transition-state theory on rev-vdW-DF2//r2SCAN+rVV10 (no better than guessing on published processes) predicts that the initial uptake of (cyclopentadienyl)tris(dimethylamido)hafnium after the inhibitor pyrrole (100 Pa; a layer with a one-molecule gap in each cell wherever it stays) on bare Cu(111) surface relative to amorphous SiO$_2$ with 4.1 OH nm⁻² (precursor at 10 Pa) (remark: this method missed its lab check on sticking probabilities; first steps on ideal surfaces, not a film's selectivity; one patch of a glass that a learned potential made; the slab has a lower form; this approach missed its lab check on selectivity; uptake on Cu(111) is rough; uptake on SiO2 is rough) has a log10[uptake rate on Cu(111) / uptake rate on SiO$_2$] at 150 °C of -1.6, a log10[uptake rate on Cu(111) / uptake rate on SiO$_2$] at 250 °C of -2.5 and a log10[uptake rate on Cu(111) / uptake rate on SiO$_2$] at 350 °C of -3.1.